Crystal, Case, Method, Remark, Result
cluster of 5 manganese atoms on hydroxylated monoclinic HfO2(-111) with 2.3 terminal OH per nm² and 2.3 bridging OH per nm², no chemical reaction with the support, rev-vdW-DF2, the same calculation in r2SCAN+rVV10 missed its lab check; rests on an intact structure that is metastable against reacting with the surface, energy change on going from the flat-lying to the heaped or upright form -1.11 eV
reaction of aqueous HF2⁻ with Si(SiH3)3-Br (a cluster model of Si after halogen etching) that breaks the Si-Br bond, "6 additional explicit water molecules, 1 M etchant, associative mechanism", ωB97M-V/C-PCM//B3LYP-D4, this method missed its lab check, "ΔG‡(25 °C, largest rise from reactants or any earlier minimum) 24.4 kJ/mol; log₁₀(k_TST/s⁻¹) per bond (25 °C, [etchant] = 1 M) 8.5"